DFT results

Crystal  System  Method  Remark  Lower bound on log10 of the ratio of uptake rates, Co(0001) to SiO₂, at 250 °C  Lower bound on log10 of the ratio of uptake rates, Co(0001) to SiO₂, at 350 °C  Upper bound of log_10(r_Co(0001)/r_SiO₂), r = uptake rate, at 250 °C  Upper bound of log_10(r_Co(0001)/r_SiO₂), r = uptake rate, at 350 °C
bare Co(0001) surface relative to amorphous SiO₂ with 4.1 OH nm⁻²  initial uptake of tricarbonyl(trimethylenemethane)ruthenium after the inhibitor aniline (100 Pa; a layer with a one-molecule gap in each cell wherever it stays), precursor pressure of 10 Pa  transition-state theory on rev-vdW-DF2//r2SCAN+rVV10 (no better than guessing on published processes)  this method missed its lab check on sticking probabilities; first steps on ideal surfaces, not a film's selectivity; one patch of a glass that a learned potential made; the limits are for a further step that takes 1 s or no time; the reference surface relaxed to a lower form; the slab has a lower form; this approach missed its lab check on selectivity; uptake on Co(0001) is rough  7.9  7.5  10.3  11.6